Computed values

At the r2SCAN+rVV10 on rescaled r2SCAN geometries level, the bound B–vacancy pair, with the vacancy on the Si site, in Co1 Si2 (No. 225) (B coordinated by 4 Co and 3 Si) (remark: not checked against measurements; the lowest interstitial has a host atom off its site, which may take a high barrier to reach; in the undisturbed crystal it would dissolve less, bind to vacancies much more strongly and perhaps move faster) shows a binding energy of interstitial B to the vacancy (positive if they attract, without zero-point energy) of 1.31 eV and a binding energy of interstitial B to the vacancy (positive if they attract, with zero-point energy from r2SCAN) of 1.30 eV.
At the HSE06 ΔSCF on r2SCAN+rVV10 geometries level, a C atom (bonded to 3 H and N; one of 8 alike) of intact adsorbed Hf(NMe2)4 on (10-10) surface of AlN with one OH group bound to each outermost aluminum atom and one hydrogen atom to each outermost nitrogen atom (surface coverage 1.08 nm⁻²) (remark: its lab check passed, but had no case like this; the surface is metastable, as it has a lower form; at best metastable, as a reacted form is lower) shows a core-level C 1s binding energy (from the vacuum level of the adsorbate-free surface, calibrated to one measured line) of 289.98 eV.
At the r2SCAN+rVV10 level, Mo(C6H6)2(ads) on clean Ru(0001) (coverage 0.99 × 10¹⁴ cm⁻², molecular state) (remark: partly dissociated, with a bond stretched by over 18%; at best metastable, as a reacted form is lower in r2SCAN+rVV10) shows a deformation energy of the surface of 0.42 eV and a deformation energy of the adsorbate of 6.01 eV.
At the PBEsol level, a single Ir adatom on monolayer 1T-PtSe2 (remark: the same calculation in r2SCAN+rVV10 missed its lab check on metal adatoms; the adatom is metastable, as it's lower once it enters or rearranges the surface) shows an adsorption energy from the free atom (negative if bound) of -4.762 eV.
At the PBEsol on r2SCAN+rVV10 geometries level, a (111)-oriented rock-salt MgO/ZnO superlattice (stress-free R-3m phase, 1/1 cation-plane repeat, referred to the pseudocubic cell with a ≤ b ≤ c) (remark: not checked against measurements) shows a mean Born effective charge of O along a of -2.16 e, a mean Born effective charge of O along b of -2.16 e and a mean Born effective charge of O along c of -2.16 e.
According to HSE06 on r2SCAN geometries, an In atom (bonded to 5 O and 1 H; to 6 O without the defect; 2.11 Å from the defect) at an O vacancy holding two H (charge +2; as one H on metal and a hydroxyl; the missing O was bonded to 1 In and 2 Ga; nearest metals Ga at 1.9 Å, In at 2.1 Å, Ga at 2.5 Å, In at 3.1 Å and Ga at 3.5 Å) in non-crystalline In–Ga–Zn oxide with [In]:[Ga]:[Zn] = 2:3:1 (remark: such values missed their lab check, which had only other elements; a learned potential made the glass) has a quadrupole coupling C_Q of ¹¹⁵In of 248 MHz.
At the r2SCAN+rVV10 level, the reaction OH* + AcOH → OAc* + H2O (surface group's replacement) on hydroxylated anatase TiO2(001) with 4.7×10¹⁴ cm⁻² terminal OH groups (cell cross-section 1.28 nm² parallel to the surface) (remark: the saddle covers only a later part of the step) shows a Bader charge of the reacting Ti atom at the transition state of 2.30 e and a Bader charge of the reacting H atom at the transition state of 0.65 e.
According to r²SCAN, an interstitial H atom near the interface of Al2SiO5 with GaN(0001) (5.0 Å from interface 1 into the amorphous Al2SiO5 layer, Ga-polar GaN(0001) in contact with a-Al2SiO5, +1 charge state bonded to 1 O, -1 charge state bonded to 1 Si) (remark: one site in one model; shallow levels aren't counted) has a stable charge across the gap of GaN of 1 e.
At the HSE06 level, an extra hydrogen atom in an interstitial position near the (001) Si/SiO2 boundary (atomistic model 2) (distance to interface 1 = 3.9 Å, in a-SiO2, CN(H) = 1 at q = +1, CN(H) = 1 at q = -1) (remark: one site in one model; its rebonding leaves an atom further out short of a bond; the defect moves or rebonds away from this site; this method missed its lab check) shows a transition level above valence band of Si (+1/0) of 0.23 eV, a transition level below conduction band of Si (+1/0) of 0.90 eV, a transition level above valence band of amorphous SiO2 (+1/0) of 3.99 eV, a transition level below conduction band of amorphous SiO2 (+1/0) of 3.48 eV, a transition level above valence band of Si (0/-1) of 0.90 eV and a transition level below conduction band of Si (0/-1) of 0.23 eV.
According to HSE06, the Zr-Cu pair (Zr_Si–Cu_i) in alpha-quartz SiO2 (charge 0, spin 1/2, about C1 symmetry, nucleus: O with 1 Si at 1.59 Å and 1 Zr at 1.99 Å, 2.69 Å from the atom with the most spin) (remark: this charge is never the stable one) has a net p spin on the atom (in its PAW sphere) of 0.056 electrons.
At the PBEsol level, the band of the Si-O stretch of O bonded to three Al and Si (mixed with the symmetric Al-O stretch of O bonded to three Al and Si; one mode per cell) at the reacting site after the step SiMe3Cl → SiMe3* + Cl* on clean (0001) face of α-phase Al2O3 (cell covering 1.4 square nanometres) (remark: such values missed their lab check in r2SCAN+rVV10; other bonds also changed, which the equation doesn't show; the product may have lower forms) shows a harmonic wavenumber of 739 cm-1.
At the r2SCAN-D4/SMD//B3LYP-D4 level, Hf–O bond cleavage by HCl in the hafnium silicate cluster model HfF3-OSi(OH)3 in aqueous solution (via initial addition of the incoming ligand to the metal, 1 M etchant as a preformed complex, 3 added explicit waters) (remark: this method missed its lab check; in ωB97M-V/SMD it lies below a neighboring minimum, so is no barrier from that side; includes the metal's uptake of water; the metal may hold too few waters; forms with a further bridge, which can be much lower, were left out) shows a Gibbs energy of the second transition state relative to the separated reactants (H transfer, 25 °C) of -70.0 kJ/mol.
According to LDA, polar o-Hf0.5Zr0.5O2 co-doped with cation-site Al (3.12%) and anion-site H (1.56%) (no applied stress, one quasirandom Zr16Hf15AlO63H supercell, single-domain homogeneous reversal, Pbcm-mediated, O crossing from one side of the cation planes to the other) (remark: the same calculation in r2SCAN+rVV10 missed its lab check; real films switch at far lower fields) has an intrinsic coercive field from the path's steepest slope (forward) of 16.4 MV/cm and an intrinsic coercive field from the path's steepest slope (backward) of 13.1 MV/cm.
According to PBEsol on HSE06 geometries, a substitutional Au impurity at the Ti site in tetragonal SrTiO3 (charge 0, spin 1/2, about C1 symmetry, nucleus: Au with 6 O at 1.98 to 2.15 Å, part of the defect and with the most spin) (remark: this charge is never the stable one; some of the distortion may be the host's own) has a net spin on the atom (in its Voronoi cell) of 0.383 electrons.
At the optB88-vdW//rev-vdW-DF2 level, the SiF2N(CH3)2* → N(CH3)2* + SiF2* step on the Ni/Si-terminated NiSi(010) slab (bulk axes ordered b < a < c) (remark: not checked against measurements) shows a reaction energy (each species adsorbed separately) of 0.14 eV.
According to r2SCAN+rVV10, a gain peak (mostly the symmetric N-H stretch of hydrogen-bonded NH2 bonded to Si) in the infrared difference spectrum (after less before, reacting groups only, field normal to the surface, 20 cm-1 line width) of the step N-H* + Ru(EtCp)(dmpd) → N-Ru(EtCp)* + Hdmpd (dmpd = 2,4-dimethylpentadienyl) on β-Si3N4(0001) (NH2: 6.0 nm⁻², NH: 6.0 nm⁻²) (cell covering 1.5 square nanometres) (remark: not checked against measurements; the product may have lower forms) has an infrared intensity gained (per cell, as that of one line of the same height) of 26 km/mol.
According to CCSD(T)//ωB97X-D3(BJ), the vapor-phase ligand metathesis of SiBr4 with BCl3 giving SiBr3Cl and BBrCl2 (remark: not checked against measurements) has a reaction enthalpy at 298 K of 4.3 kJ/mol.
According to r2SCAN with a full core hole, an O atom (neighbours Zn at 1.92 Å (which has 4 O), In at 2.05 Å (5 O), In at 2.12 Å (5 O); 2.47 Å from the defect) at an O vacancy (charge +2; the missing O was bonded to 3 In; nearest metals In at 2.2 Å, In at 2.4 Å, In at 2.7 Å, Zn at 2.9 Å and In at 3.4 Å) in amorphous In-Zn oxide (In:Zn = 5:1) (remark: such values missed their lab check; a learned potential made the glass) has a shift of the onset of the O K-edge absorption (relative to the same atom without the defect) of -0.52 eV and a shift of the centroid of the O K-edge absorption (relative to the same atom without the defect) of -0.11 eV.
At the r2SCAN+rVV10 level, a surface O atom (bonded to H and 3 Zn; donating an H bond to O; 1.8 Å below the adsorbate-free surface's top heavy atom) beside reacted acetylacetone (enol) (split into C5H7O2 (on Zn) and H (on O)) on fluorinated wurtzite ZnO(10-10), with 11.9 F per nm² (coverage 0.75 per nm²) (remark: the surface is metastable, as it has a lower form; other products may be lower) shows a bond length O-H of 1.02 Å, a shortest bond length O-Zn of 1.96 Å, a longest bond length O-Zn of 2.05 Å and a hydrogen-bond length from H to its acceptor (donated to O) of 1.51 Å.
According to HSE06 on r2SCAN geometries, a Ga atom (bonded to 4 O; 2.75 Å from the defect) at an O vacancy holding two H (charge 0; as two H on metals; the missing O was bonded to 2 In and 2 Zn; nearest metals In at 2.0 Å, Zn at 2.0 Å, Zn at 2.2 Å, In at 2.7 Å and Ga at 3.3 Å) in a-InGaZnO4 (cooling rate 3 K/ps) (remark: such values missed their lab check; a learned potential made the glass) has a quadrupole coupling C_Q of ⁷¹Ga of -22.2 MHz.
According to LAK on r2SCAN geometries, a Ga atom (bonded to 5 O; 3.49 Å from the defect) at interstitial H (charge +1; as a hydroxyl; nearest metals Zn at 2.4 Å, Ga at 2.5 Å, In at 2.7 Å, Zn at 2.8 Å and Zn at 2.9 Å) in non-crystalline In–Ga–Zn oxide with [In]:[Ga]:[Zn] = 1:2:1 (remark: such values missed their lab check; a learned potential made the glass; the sign means little, as η is near 1) has a quadrupole coupling C_Q of ⁷¹Ga of -13.7 MHz.
At the HSE06 on r2SCAN geometries level, an O atom (bonded to 2 Ga and 1 Zn; 3.18 Å from the defect) at an O vacancy (charge +2; the missing O was bonded to 3 Ga; nearest metals Ga at 1.8 Å, Ga at 1.8 Å, Ga at 2.3 Å, Zn at 3.3 Å and Zn at 3.4 Å) in amorphous ternary oxide containing gallium and zinc in a mole ratio of 1 to 1 (remark: such values missed their lab check; a learned potential made the glass; includes a lasting rearrangement of the glass) shows a quadrupole coupling C_Q of ¹⁷O of 5.44 MHz.
At the r2SCAN with half a core hole level, an O atom (neighbours Zn at 1.96 Å (which has 4 O), Zn at 2.03 Å (4 O), Zn at 2.05 Å (4 O), Zn at 2.24 Å (5 O)) in amorphous ternary oxide containing indium and zinc in a mole ratio of 1 to 2 (pristine structure from quench run 2, 1 eV line broadening, absolute energy scale set by the measured peak of ZnO) (remark: such values missed their lab check; a learned potential made the glass) shows an onset of the O K-edge absorption (where the cross-section reaches 0.25 Mb) of 531.34 eV, a centroid of the O K-edge absorption (over 528 to 548 eV) of 538.32 eV, a peak energy of the O K-edge absorption (1st of 2 peaks) of 533.5 eV and a peak energy of the O K-edge absorption (2nd of 2 peaks) of 538.4 eV.
According to r2SCAN ΔSCF on r2SCAN+rVV10 geometries, a surface Hf atom (bonded to 7 O; 2.0 Å below the adsorbate-free surface's top heavy atom) beside intact adsorbed Hf(NEtMe)4 on hydroxylated monoclinic HfO2(-111), with 2.3 terminal OH, 2.3 bridging OH and 2.3 H2O per nm² (coverage 0.76 per nm²) (remark: its lab check passed, but had no case like this; its calibration, in a metal, may not carry over; at best metastable, as a reacted form is lower; a bond of the surface opens; less sure for a transition metal in a compound) has a core-level Hf 4f7/2 binding energy (from the vacuum level of the adsorbate-free surface, calibrated to one measured line) of 21.08 eV.